* TlGaPAs in No. 160: r²SCAN electronic density of states near the Fermi level (within about 0.2 eV) 0.025 states/eV per atom
* Al4P2AsSb in Amm2, -0.75% biaxial strain in the (001) plane: r²SCAN V/N 23.0 Å^3/atom